Calculated properties

| compound | symmetry | method | result |
|---|---|---|---|
| hydroxylborite (BH3Mg3O6) | - | DFT (r2SCAN) | shear modulus 66.2 GPa; Young's modulus 166 GPa; Poisson ratio 0.26; density 2.74 g/cm³; hydrostatic bulk modulus 113 GPa; universal anisotropy index 0.39 |
| SrBiCuS3 | Pnma | DFT (r2SCAN) | shear modulus 28.9 GPa; Young's modulus 73.1 GPa; Poisson ratio 0.27; density 5.62 g/cm³; hydrostatic bulk modulus 50.9 GPa; universal anisotropy index 0.38 |
| C20H20Br2CuN4O4 | P-1, no. 2 | r²SCAN+rVV10 | mean Bader basin volume (N) 11.2 Å³; mean Bader basin volume (H) 6.0 Å³; mean Bader basin volume (Cu) 12.5 Å³; mean Bader basin volume (C) 9.4 Å³; mean Bader basin volume (O) 16.2 Å³; mean Bader basin volume (Br) 38.3 Å³ |
| La3Pt2Si3 | Cmcm | DFT (r2SCAN) | states at Fermi level with spin-orbit coupling 0.38 per eV per atom; cohesive energy with spin-orbit coupling 5.59 eV/atom |
| NiPtTe3 | R-3m, no. 166 | r²SCAN+rVV10 | resistivity times mean free path along worst axis 52.5 ×10⁻¹⁶ Ω m² |
| ordered La4Ge2.5Si0.5 | I-4, no. 82 | DFT (r2SCAN) | volume 29.6 Å³/atom |
| Ca2Mo3O8 | P-1 | r²SCAN+U | energy above hull 46 meV/atom; density 4.72 g/cm³ |
| Au2Cu3La | P6/mmm, no. 191 | DFT (r2SCAN) | reflectance (450 nm) 48 %; reflectance (550 nm) 51 %; reflectance (633 nm) 55 %; reflectance (650 nm) 58 % |